Calculations on MoPd6Cu (P4/mmm) with r²SCAN yield an interband part of Im ε(ω) at a photon energy of 0.5 eV of 77, an interband part of Im ε(ω) at a photon energy of 0.75 eV of 69, an interband part of Im ε(ω) at a photon energy of 1 eV of 64, an interband part of Im ε(ω) at a photon energy of 1.25 eV of 56, an interband part of Im ε(ω) at a photon energy of 1.5 eV of 69 and an interband part of Im ε(ω) at a photon energy of 2 eV of 34.
Calculations on NiNb$_5$ (Cmmm) with r²SCAN yield an interband part of Im ε(ω) at a photon energy of 3 eV of 16 and an interband part of Im ε(ω) at a photon energy of 5 eV of 14.
With r²SCAN, we obtain for Al$_4$Ag$_3$ (I4mm) an interband part of Im ε(ω) at a photon energy of 0.5 eV of 127, an interband part of Im ε(ω) at a photon energy of 0.75 eV of 79, an interband part of Im ε(ω) at a photon energy of 1 eV of 45, an interband part of Im ε(ω) at a photon energy of 1.25 eV of 35, an interband part of Im ε(ω) at a photon energy of 1.5 eV of 34 and an interband part of Im ε(ω) at a photon energy of 2 eV of 30.
Calculations on Al$_2$La$_8$Ge (C2/m) with r²SCAN yield an interband part of Im ε(ω) at a photon energy of 3 eV of 12 and an interband part of Im ε(ω) at a photon energy of 5 eV of 5.1.
Calculations on Pd$_6$Mg$_2$B (Fm$\bar{3}$m) with r²SCAN yield an interband part of Im ε(ω) at a photon energy of 0.5 eV of 24, an interband part of Im ε(ω) at a photon energy of 0.75 eV of 20, an interband part of Im ε(ω) at a photon energy of 1 eV of 25, an interband part of Im ε(ω) at a photon energy of 1.25 eV of 47, an interband part of Im ε(ω) at a photon energy of 1.5 eV of 40 and an interband part of Im ε(ω) at a photon energy of 2 eV of 21.
With r²SCAN+rVV10, we obtain for La4Ni4Bi3Sb5 (P-4m2) an interband part of Im ε(ω) at a photon energy of 3 eV of 9.8 and an interband part of Im ε(ω) at a photon energy of 5 eV of 9.8.
With r²SCAN, we obtain for Ga$_2$Zn$_2$Au$_2$Ca (R$\bar{3}$m) an interband part of Im ε(ω) at a photon energy of 0.5 eV of 68, an interband part of Im ε(ω) at a photon energy of 0.75 eV of 57, an interband part of Im ε(ω) at a photon energy of 1 eV of 50, an interband part of Im ε(ω) at a photon energy of 1.25 eV of 21, an interband part of Im ε(ω) at a photon energy of 1.5 eV of 13 and an interband part of Im ε(ω) at a photon energy of 2 eV of 9.9.
Calculations on AuRhNi$_2$Sc$_4$ (R$\bar{3}$m) with r²SCAN yield an interband part of Im ε(ω) at a photon energy of 0.5 eV of 50, an interband part of Im ε(ω) at a photon energy of 0.75 eV of 35, an interband part of Im ε(ω) at a photon energy of 1 eV of 15, an interband part of Im ε(ω) at a photon energy of 1.25 eV of 9.3, an interband part of Im ε(ω) at a photon energy of 1.5 eV of 8.3 and an interband part of Im ε(ω) at a photon energy of 2 eV of 7.4.